According to MACE-MPA-0 (machine-learned potential), Ba2TiMnO6 (P4/mmm) (remark: not the ground state) has a bulk modulus K of 141 GPa.
According to PBE+D4, orthorhombic InAlAsSb (Pmm2) (constrained to the InGaAsSb lattice) has a bulk modulus K of 53 GPa.
According to GGA-PBEsol, tetragonal Ba2TaSnO6 (P4/mmm) has a bulk modulus K of 135 GPa.
At the GFN1-xTB (tight binding) level, monoclinic Ga2AlAs3 (Cm) shows a bulk modulus K of 58 GPa.
According to GGA-PBEsol, orthorhombic ordered Ge0.125Si0.875 (Amm2) has a bulk modulus K of 91 GPa.
According to GGA-PBEsol, monoclinic Pd2Ni2GeSi3 (Pm) has a bulk modulus K of 162 GPa.
At the PET-OMAD-S (machine-learned potential) level, LuScInN3 (Imm2) shows a bulk modulus K of 195 GPa.
According to PET-OMat-S (machine-learned potential), hexagonal ZrNi6Ge3Si3 (P-6m2) has a bulk modulus K of 153 GPa.